Computed values

cobalt nickel silicide (CoNiSi4) (No. 12), (100) face, film 12.3 angstroms in thickness | PBE (remark: doubtful: it includes the strain energy of another functional's geometry) | surface energy per unit area: 1.31 J/m²